Computed values

formula & space group & case & method & remark & conduction-band effective mass [m0] \\
\hline
Al4InP2Sb3 & Imm2 & +1.5% [001] uniaxial strain & r2SCAN & doubtful & 0.40 \\
Ge3Sn2SiN8 & Pm & - & r2SCAN & - & 0.24 \\
MgZn6S6Se & R3m & under 1.5 GPa & SG4 & - & 0.16 \\
C2H12B2N2 & P21/c & - & r²SCAN+D3(BJ) & doubtful & 1.27 \\
Lu2ScAlO6 & C2/m & - & r2SCAN & - & 0.62 \\
SrPbW2O8 & I-4 & lattice fixed to that of BaSrW2O8 & HSE06 & - & 1.18 \\
SnSi2O6 & C222 & lattice fixed to that of Si2GeO6 & r2SCAN & - & 0.62 \\
Ba2Mg2As2O & I4/mmm & - & MS-PBEl & - & 0.20 \\